First-principles data

hexagonal Sc3P2Se (space group P6_3/mmc) | r2SCAN meta-GGA | imaginary part of the interband dielectric function at 3 eV: 9.9 | imaginary part of the interband dielectric function at 5 eV: 8.3
hexagonal Ca3Zn4P2 (space group P-62m) | r2SCAN meta-GGA | imaginary part of the interband dielectric function at 3 eV: 27 | imaginary part of the interband dielectric function at 5 eV: 6.6
hexagonal ZrZnGa (space group P6_3/mmc) | r2SCAN meta-GGA | imaginary part of the interband dielectric function at 0.5 eV: 14 | imaginary part of the interband dielectric function at 0.75 eV: 18 | imaginary part of the interband dielectric function at 1 eV: 23 | imaginary part of the interband dielectric function at 1.25 eV: 23 | imaginary part of the interband dielectric function at 1.5 eV: 23 | imaginary part of the interband dielectric function at 2 eV: 19
orthorhombic LaGeF (space group Cmcm) | r2SCAN meta-GGA | imaginary part of the interband dielectric function at 3 eV: 9.1 | imaginary part of the interband dielectric function at 5 eV: 7.2
Pd2Zn3 (space group R-3m) | r2SCAN meta-GGA | imaginary part of the interband dielectric function at 0.5 eV: 31 | imaginary part of the interband dielectric function at 0.75 eV: 42 | imaginary part of the interband dielectric function at 1 eV: 32 | imaginary part of the interband dielectric function at 1.25 eV: 25 | imaginary part of the interband dielectric function at 1.5 eV: 19 | imaginary part of the interband dielectric function at 2 eV: 13
Rh2PdAl8 (space group P-1) | r2SCAN meta-GGA | imaginary part of the interband dielectric function at 3 eV: 16 | imaginary part of the interband dielectric function at 5 eV: 9.8
tetragonal KInGe (space group P4/nmm) | r2SCAN meta-GGA | imaginary part of the interband dielectric function at 0.5 eV: 2.4 | imaginary part of the interband dielectric function at 0.75 eV: 2.7 | imaginary part of the interband dielectric function at 1 eV: 3.9 | imaginary part of the interband dielectric function at 1.25 eV: 3.4 | imaginary part of the interband dielectric function at 1.5 eV: 5.4 | imaginary part of the interband dielectric function at 2 eV: 20
trigonal Mg10In6Ga (space group P-31m) | r2SCAN meta-GGA | imaginary part of the interband dielectric function at 0.5 eV: 178 | imaginary part of the interband dielectric function at 0.75 eV: 81 | imaginary part of the interband dielectric function at 1 eV: 54 | imaginary part of the interband dielectric function at 1.25 eV: 40 | imaginary part of the interband dielectric function at 1.5 eV: 32 | imaginary part of the interband dielectric function at 2 eV: 17
monoclinic La8Co2Ru (space group C2/m) | r2SCAN meta-GGA | imaginary part of the interband dielectric function at 3 eV: 12 | imaginary part of the interband dielectric function at 5 eV: 5.5
tetragonal Sc3Ni2Al (space group P4/mmm) | r2SCAN meta-GGA | imaginary part of the interband dielectric function at 0.5 eV: 46 | imaginary part of the interband dielectric function at 0.75 eV: 24 | imaginary part of the interband dielectric function at 1 eV: 17 | imaginary part of the interband dielectric function at 1.25 eV: 14 | imaginary part of the interband dielectric function at 1.5 eV: 13 | imaginary part of the interband dielectric function at 2 eV: 12
monoclinic Ni3BAs (space group C2/m) | r2SCAN meta-GGA | imaginary part of the interband dielectric function at 0.5 eV: 62 | imaginary part of the interband dielectric function at 0.75 eV: 52 | imaginary part of the interband dielectric function at 1 eV: 45 | imaginary part of the interband dielectric function at 1.25 eV: 34 | imaginary part of the interband dielectric function at 1.5 eV: 26 | imaginary part of the interband dielectric function at 2 eV: 21
cubic Hf4BN3 (space group Pm-3m) | r2SCAN meta-GGA | imaginary part of the interband dielectric function at 3 eV: 6.3 | imaginary part of the interband dielectric function at 5 eV: 7.1
tetragonal Fe2Pd3Cu (space group P4/mmm) | r2SCAN meta-GGA | imaginary part of the interband dielectric function at 3 eV: 13 | imaginary part of the interband dielectric function at 5 eV: 5.6
tetragonal Ca4Zn (space group P-42_1c) | r2SCAN meta-GGA | imaginary part of the interband dielectric function at 3 eV: 2.2 | imaginary part of the interband dielectric function at 5 eV: 2.2
tetragonal Y2ZnGa8 (space group P4/mmm) | r2SCAN meta-GGA | imaginary part of the interband dielectric function at 0.5 eV: 146 | imaginary part of the interband dielectric function at 0.75 eV: 70 | imaginary part of the interband dielectric function at 1 eV: 54 | imaginary part of the interband dielectric function at 1.25 eV: 45 | imaginary part of the interband dielectric function at 1.5 eV: 37 | imaginary part of the interband dielectric function at 2 eV: 32
tetragonal PtAuZn2 (space group P4/mmm) | r2SCAN meta-GGA | imaginary part of the interband dielectric function at 0.5 eV: 65 | imaginary part of the interband dielectric function at 0.75 eV: 46 | imaginary part of the interband dielectric function at 1 eV: 28 | imaginary part of the interband dielectric function at 1.25 eV: 19 | imaginary part of the interband dielectric function at 1.5 eV: 13 | imaginary part of the interband dielectric function at 2 eV: 6.5
orthorhombic Pd2ZrGa (space group Pmmn) | r2SCAN meta-GGA | imaginary part of the interband dielectric function at 3 eV: 15 | imaginary part of the interband dielectric function at 5 eV: 11
monoclinic La4Rh2Zn5 (space group P2/m) | r2SCAN meta-GGA | imaginary part of the interband dielectric function at 3 eV: 10 | imaginary part of the interband dielectric function at 5 eV: 6.9
orthorhombic BaYSi4 (space group Pbam) | r2SCAN meta-GGA | imaginary part of the interband dielectric function at 0.5 eV: 109 | imaginary part of the interband dielectric function at 0.75 eV: 59 | imaginary part of the interband dielectric function at 1 eV: 39 | imaginary part of the interband dielectric function at 1.25 eV: 28 | imaginary part of the interband dielectric function at 1.5 eV: 21 | imaginary part of the interband dielectric function at 2 eV: 14
tetragonal VRhZn (space group P4/nmm) | r2SCAN meta-GGA | imaginary part of the interband dielectric function at 0.5 eV: 38 | imaginary part of the interband dielectric function at 0.75 eV: 40 | imaginary part of the interband dielectric function at 1 eV: 50 | imaginary part of the interband dielectric function at 1.25 eV: 48 | imaginary part of the interband dielectric function at 1.5 eV: 42 | imaginary part of the interband dielectric function at 2 eV: 35
La2Ag3Ga (space group Pmm2) | r2SCAN meta-GGA | imaginary part of the interband dielectric function at 3 eV: 6.8 | imaginary part of the interband dielectric function at 5 eV: 6.1
orthorhombic Sc2PdS (space group Cmcm) | r2SCAN meta-GGA | imaginary part of the interband dielectric function at 0.5 eV: 47 | imaginary part of the interband dielectric function at 0.75 eV: 32 | imaginary part of the interband dielectric function at 1 eV: 20 | imaginary part of the interband dielectric function at 1.25 eV: 12 | imaginary part of the interband dielectric function at 1.5 eV: 12 | imaginary part of the interband dielectric function at 2 eV: 11
tetragonal Cs2Yb2SbP (space group P4mm) | r²SCAN+rVV10 | imaginary part of the interband dielectric function at 3 eV: 6.8 | imaginary part of the interband dielectric function at 5 eV: 5.5
Pd2AgBi2 (space group Immm) | r2SCAN meta-GGA | imaginary part of the interband dielectric function at 3 eV: 15 | imaginary part of the interband dielectric function at 5 eV: 7.1
orthorhombic MgZr6Bi (space group Amm2) | r2SCAN meta-GGA | imaginary part of the interband dielectric function at 0.5 eV: 82 | imaginary part of the interband dielectric function at 0.75 eV: 66 | imaginary part of the interband dielectric function at 1 eV: 51 | imaginary part of the interband dielectric function at 1.25 eV: 39 | imaginary part of the interband dielectric function at 1.5 eV: 33 | imaginary part of the interband dielectric function at 2 eV: 23
tetragonal SrPd4P2 (space group P4_2/mnm) | r2SCAN meta-GGA | imaginary part of the interband dielectric function at 0.5 eV: 62 | imaginary part of the interband dielectric function at 0.75 eV: 62 | imaginary part of the interband dielectric function at 1 eV: 33 | imaginary part of the interband dielectric function at 1.25 eV: 28 | imaginary part of the interband dielectric function at 1.5 eV: 19 | imaginary part of the interband dielectric function at 2 eV: 11
tetragonal CaY2Pd2 (space group P4/mbm) | r2SCAN meta-GGA | imaginary part of the interband dielectric function at 0.5 eV: 86 | imaginary part of the interband dielectric function at 0.75 eV: 52 | imaginary part of the interband dielectric function at 1 eV: 37 | imaginary part of the interband dielectric function at 1.25 eV: 25 | imaginary part of the interband dielectric function at 1.5 eV: 19 | imaginary part of the interband dielectric function at 2 eV: 12
monoclinic LaNiGa (space group C2/m) | r2SCAN meta-GGA | imaginary part of the interband dielectric function at 0.5 eV: 45 | imaginary part of the interband dielectric function at 0.75 eV: 45 | imaginary part of the interband dielectric function at 1 eV: 36 | imaginary part of the interband dielectric function at 1.25 eV: 29 | imaginary part of the interband dielectric function at 1.5 eV: 24 | imaginary part of the interband dielectric function at 2 eV: 19
Y3Au4Sn4 (space group Immm) | r2SCAN meta-GGA | imaginary part of the interband dielectric function at 3 eV: 20 | imaginary part of the interband dielectric function at 5 eV: 6.9
monoclinic Ti3NbPd (space group C2/m) | r2SCAN meta-GGA | imaginary part of the interband dielectric function at 3 eV: 17 | imaginary part of the interband dielectric function at 5 eV: 10
orthorhombic Sc2HfCu3 (space group Cmmm) | r2SCAN meta-GGA | imaginary part of the interband dielectric function at 0.5 eV: 68 | imaginary part of the interband dielectric function at 0.75 eV: 42 | imaginary part of the interband dielectric function at 1 eV: 22 | imaginary part of the interband dielectric function at 1.25 eV: 13 | imaginary part of the interband dielectric function at 1.5 eV: 11 | imaginary part of the interband dielectric function at 2 eV: 9.2
Mn2TiSi (space group Fm-3m) | r2SCAN meta-GGA | imaginary part of the interband dielectric function at 0.5 eV: 28 | imaginary part of the interband dielectric function at 0.75 eV: 22 | imaginary part of the interband dielectric function at 1 eV: 17 | imaginary part of the interband dielectric function at 1.25 eV: 14 | imaginary part of the interband dielectric function at 1.5 eV: 15 | imaginary part of the interband dielectric function at 2 eV: 27